First-principles data

According to ωB97X-D3(BJ), the transition state of the gas-phase ligand exchange WBr5 + SiH2I2 → WBr4I + SiH2BrI (doublet path) has a d(Si–Br) of the forming bond of 2.45 Å and a Mayer bond order of the forming Si-Br bond of 0.73.